DFT results

formula, space group, theory, calculated band gap [eV]
NaInGe2O6, C2/c, DFT-HSE06, 4.37
Zr2ICl5, Amm2, DFT-HSE06, 0.96
C6H4CuN2O10, C2/c, DFT-HSE06, 2.97
AuSbO4, Cc, DFT-r2SCAN, 0.94
La-Cu-Ga compound LaCuGa11, C2/m, DFT-r2SCAN, 0.00
K2Sc2As2O, I4/mmm, DFT-HSE06, 0.60
Ca-Rh-Pt-Ga compound CaRhPtGa2, I-4m2, DFT-r2SCAN, 0.00
KEu(SeO3)2, C2/c, DFT-HSE06, 2.43
Ti3TaC2As2, P3m1, DFT-r2SCAN, 0.00
LaPdAlN, P4/nmm, DFT-r2SCAN, 0.00
Ra3Sc2S6 (radium scandium sulfide), I4/mmm, r2SCAN+rVV10, 1.33
GaCmTeO6, P-31c, DFT-HSE06, 4.57
HgMnS2 (mercury manganese sulfide), R-3m, DFT-HSE06, 0.15
Ti2Mn12P7 (titanium manganese phosphide), P-6, DFT-r2SCAN, 0.00
LaSe2I2, P-1, r2SCAN+rVV10, 1.48
CsTlHgCl4, P21/m, DFT-HSE06, 3.86